Computed values

We ran rSCAN on cubic vanadium iridium silicide VIrSi [F-43m, No. 216] and found that its computed electronic band gap is 0.46 eV.
When rhombohedral Si5CGe4 [R3m, No. 160] (+2% axial strain along [0001] at fixed cross-section) is calculated with r2SCAN, the density of states N(E) averaged over approximately E_F ± 0.2 eV is 0.054 states/eV per atom, the E_strain is 5.099 meV atom⁻¹ and the uniaxial stress (+ tensile, − compressive) is 4.280 GPa.
When tetragonal intermetallic Pt3Fe [P4/mmm, No. 123] (+1.2% (001) biaxial strain) is calculated with LDA (VWN), the magnetic moment is 0.00 μB per atom. Measurements on unstrained Pt3Fe (disordered, Fm-3m) find a saturation moment per atom of 1 μB (disordered by plastic deformation, 24.9 at.% Fe).
We ran MACE-MPA-0 (machine-learned potential) on Pb2SeTe [P4mm] (-1% uniaxial strain along [001]) and found that its E_strain is 0.634 meV atom⁻¹ and its uniaxial stress (+ tensile, − compressive) is -0.620 GPa.